DFT results

ScNb2O6 (P42/mnm); r2SCAN+rVV10; energy change from FM to the most stable non-FM ordering -12 meV per magnetic atom
FeAlTiO5 (Cmc21); r2SCAN+U; energy change from FM to the most stable non-FM ordering -101 meV per magnetic atom